DFT results

Ra₂AlH₇ (C2/c); r2SCAN; electron occupation of the 3p subshell per aluminum atom 2.2; Al 3p-band center vs. VBM (occupied states) -2.54 eV; electron occupation of the 1s subshell per hydrogen atom 1.4; H 1s-band center vs. VBM (occupied states) -1.70 eV
Ta₂ZnGa₂Al₃ (P-4m2); r2SCAN; volume per atom 15 Å³ per atom
HgGa₂SnCl₈ (R-3m); r²SCAN+rVV10; average QTAIM atomic volume of Hg 43.0 Å^3; average QTAIM atomic volume of Ga 10.7 Å^3; average QTAIM atomic volume of Sn 24.3 Å^3; average QTAIM atomic volume of Cl 30.8 Å^3
Tb₆Co₂Ga (Immm); r2SCAN (remark: metallic, and in good metals electrons carry most of the heat); B/G ratio 1.96; compressional wave velocity 3.27 km s⁻¹; transverse sound velocity 1.80 km s⁻¹; mean sound velocity vm 2.01 km s⁻¹; Debye temperature θD 206 K; amorphous limit of the lattice thermal conductivity 0.46 W/mK